Computed values

Ti6CO2 (space group Pnnm), (001) surface, 4.4 Å film; r²SCAN+D3(BJ)-ATM (remark: doubtful: it includes the strain energy of another functional's geometry); surface energy σ 2.30 J/m2
LaP2Rh2 (space group I4/mmm), neutral vacancy on the Rh sublattice (5-fold site), vs. pure elements, 30 atoms/cell; PBEsol; formation energy E_f 2.37 eV
Ag3Co2CuSn2 (space group R-3m); LDA (remark: doubtful); spin polarization near the Fermi level -12.03 %; maximum site-projected spin moment 0.214 μ_B
YScO3 (space group Pnma), Co substituting for Sc, 1 in 8; r²SCAN; theoretical largest gap near E_F 2.146 eV; theoretical HOMO-LUMO gap 2.146 eV [observed: YScO3 (amorphous): band gap 6.0 eV (film)]
fluorite-type FeSi2, (110) surface plane, 5.7 Å thick film; PBEsol; surface energy σ 1.77 J/m2
Pb6S2Se3Te (space group P3m1), neutral Se on the S site (site 1 of 2), vs. pure elements, 36 atoms/cell; LDA (remark: doubtful: it includes the strain energy of another functional's geometry); formation energy E_f 0.05 eV
In2Al3P5 (space group R3m), (11-20) surface, 4.0 Å film; r²SCAN; VBM depth below vacuum 6.00 eV
Al2CuMo (space group P4/mmm), neutral Mo on the Cu site, 32 atoms/cell; HSE06 (remark: doubtful); net spin magnetization integrated over the cell 6.486 μ_B